| compound | symmetry | case | theory | remark | E_f [eV per atom] |
|---|---|---|---|---|---|
| Ca4Zn2Cd2AsP3 | Pm | - | HSE06 | - | -0.78 |
| ordered Ga0.8Al0.2Sb | I-4m2, #119 | - | HSE06 | - | -0.25 |
| HfW2TiO8 | Cmm2, #35 | - | rSCAN | doubtful: it includes the strain energy of another functional's geometry | -2.74 |
| Ta3MnRu2 | P4/mmm, #123 | - | PBEsol | - | -0.29 |
| Ni9Ga3BC2 | P-3m1 | - | PET-OMat-S (machine-learned potential) | - | -0.12 |
| Hf3Zr3FeSn2 | P-62m | - | r2SCAN | - | -0.31 |
| LuPo (lutetium polonide) | Fm-3m, #225 | - | PET-MAD-S 1.6 (machine-learned potential) | - | -0.78 |
| Pb2HgSnTe4 | P2/m, #10 | - | SCAN | doubtful: it includes the strain energy of another functional's geometry | -0.23 |
| Zr3RhCo2Ga3 | P-62m, #189 | - | PET-OMat-S (machine-learned potential) | - | -0.66 |
| Rb5KMo2Se8 | P-42m, #111 | - | r2SCAN | - | -1.05 |
| Nb2MoSe6 | C2/m, #12 | 2D sheet, 1L nanosheet | r2SCAN | doubtful: it includes the strain energy of another functional's geometry | -0.82 |
| MgAs2 | Cmce, #64 | - | r2SCAN | - | -0.39 |